Calculated properties

GFN1-xTB (tight binding) run on TiO2 (P3221), +2.4% biaxial strain in the (0001) plane, other dimensions held (remark: doubtful) finished: hole effective mass m_h* harmonically averaged over directions = 2.692 mₑ [experimental value: unstrained TiO2 (anatase, I41/amd): hole mass 0.8 m_e (298 K)]
revPBE+SOC run on Sr2MgWO6 (I4/m), -3% biaxial strain in the (001) plane finished: computed E_g (direct) = 3.199 eV [experimental value: unstrained Sr2MgWO6 (I4/m): optical gap 3.6 eV (onset of absorption, approximate)]
GGA-PBE run on FePtPdNi (Pmmm), at 4 GPa finished: volume per atom = 13.4 Å³ per atom
rev-vdW-DF2 run on HgSnS2 (P-6m2), on the lattice of CdSnS2 (remark: doubtful: the gap is so narrow that the bands may be crossed or inverted) finished: computed E_g (direct) = 0.016 eV
DFT-LDA run on Pt5Ni3 (Cmm2), +2% biaxial strain in the (100) plane, other dimensions held finished: net spin moment = 0.42 μB/atom
GGA-PBEsol run on Zr2OsCu (P4/mmm) finished: N(E) within ~0.2 eV of E_F = 0.801 states/eV per atom, mean magnitude of the group velocity on the Fermi surface = 3.280 10⁵ m/s
GGA-PBE run on GaInBN3 (P3m1) finished: conduction-band effective mass = 0.16 mₑ
GGA-PBEsol run on CoAg2Cu2 (R3m), +1.5% biaxial strain in the (0001) plane, other dimensions held finished: N(E) within ~0.2 eV of E_F = 0.638 states/eV per atom, spin polarisation in the vicinity of the Fermi level = -52.88 %, maximum site-projected spin moment = 1.688 μ_B, average in-plane stress (tensile positive) = 4.870 GPa